DFT results

| Formula | Space group | System | Theory | Remark | Result | experiment |
|---|---|---|---|---|---|---|
| WCu2 | I4/mmm | - | DFT-PBEsol | - | cell volume per atom 12.8 Å³ per atom | - |
| AlB2-type VB2 | P6/mmm | +1.5% uniaxial strain along [0001] | DFT-r2SCAN | without LO-TO splitting | highest phonon wavenumber at q = 0 (without LO–TO splitting) 944 cm-1 | - |
| Ca2RhGaN | #123 | - | DFT-PBEsol | without LO-TO splitting | highest phonon wavenumber at q = 0 (without LO–TO splitting) 751 cm-1 | - |
| TeSe2 | C2 | -0.8% uniaxial strain along [010] | HSE06+D3 | - | maximum distance from Se to its first-shell neighbors 2.564 Å | - |
| La2Sc4InGa5 | I4/mmm | - | vdW-DF-cx | doubtful: it includes the strain energy of another functional's geometry | ΔE_mix vs. P4/mmm LaSc2In3 and P4/mmm LaSc2Ga3 13.28 meV per atom | - |
| V3Li | #65 | - | DFT-HSE06 | - | average DOS within approximately ±0.2 eV of the Fermi level 0.591 states/eV per atom; mean carrier speed at the Fermi energy 4.605 10⁵ m/s | - |
| LiCNS | #160 | - | DFT-r2SCAN | without LO-TO splitting | highest phonon wavenumber at q = 0 (without LO–TO splitting) 2211 cm-1 | - |
| PdPbF6 | #148 | biaxially strained by +2% in the (0001) plane | DFT-r2SCAN | - | lowest optical phonon frequency at Γ (imaginary shown as negative) 89.09 cm-1; direction-averaged optical dielectric constant 3.482; n_avg (long-wavelength limit, mean over directions) 1.866 | - |
| Hf3ZrO | #221 | - | DFT-PBEsol | - | cell volume per atom 17.8 Å³ per atom | - |
| ordered Rb0.5Li0.5O | #194 | - | SevenNet-0 (machine-learned potential) | - | formation energy -1.18 eV/atom | - |
| ordered Sn0.25Si0.75 | #164 | - | PET-OMAD-S (machine-learned potential) | - | average lattice thermal conductivity at 300 K 30.93 W/m-K; phonon thermal conductivity κ_ph in the plane normal to c at 300 K 36.09 W/m-K; c-axis lattice thermal conductivity at 300 K 20.62 W/m-K; mean phonon thermal conductivity κ_ph at 300 K, excluding phonon-isotope scattering 33.71 W/m-K | - |
| ordered Ga0.375Al0.625P | #156 | - | PET-MAD-S 1.6 (machine-learned potential) | - | average lattice thermal conductivity at 300 K 46.54 W/m-K; phonon thermal conductivity κ_ph in the plane normal to c at 300 K 55.22 W/m-K; c-axis lattice thermal conductivity at 300 K 29.19 W/m-K; mean phonon thermal conductivity κ_ph at 300 K, excluding phonon-isotope scattering 47.37 W/m-K | - |
| YPd6Si | #123 | - | DFT-PBEsol | - | cell volume per atom 15.3 Å³ per atom | - |
| HgZn3S3Se | R3m | - | DFT-HSE06 | - | theoretical band gap 2.09 eV | - |
| β-cristobalite-type germanium dioxide | #122 | +1.2% uniaxial deformation along [001] | DFT-HSE06 | - | lattice parameter a 5.093 Å; c-axis lattice parameter 7.678 Å; calculated density 3.489 g/cm³; mean NN distance 1.738 Å; shortest bond length from O to its first coordination sphere 1.738 Å; maximum distance from O to its first-shell neighbors 1.738 Å | unstrained GeO2 (phase not stated): density = 4.228 g/cm³ (298 K) |
| Co3PtN | #221 | - | DFT (LDA) | - | net spin moment 1.02 Bohr magnetons per atom | - |
| ZnCd5Se6 | #157 | - | DD-r2SCANH | - | theoretical band gap 2.06 eV | - |
| MnCdTe2 | #115 | - | PET-OMat-S (machine-learned potential) | - | cell volume per atom 34.0 Å³ per atom | - |
| NiRh2Zn3 | #123 | - | BEEF-vdW | - | cell volume per atom 13.5 Å³ per atom | - |
| nickel germanide (NiGe) | #129 | - | DFT-PBEsol | - | ρ_0λ within the basal plane 13.43 10⁻¹⁶ Ω m²; product of resistivity and electron mean free path along the c direction 10.74 10⁻¹⁶ Ω m² | - |
| MgLuNO | #26 | keeping the MgLaNO lattice | BEEF-vdW | - | lowest optical phonon frequency at Γ (imaginary shown as negative) 80.93 cm-1 | - |
| B4NAs3 | #25 | - | PET-OMat-S (machine-learned potential) | without LO-TO splitting | highest phonon wavenumber at q = 0 (without LO–TO splitting) 853 cm-1 | - |
| RbAg2AuS2 | #12 | - | PET-OMat-S (machine-learned potential) | - | bulk modulus B 10 GPa | - |
| InAl3P2As2 | #160 | - | DFT-HSE06 | - | theoretical band gap 2.00 eV | - |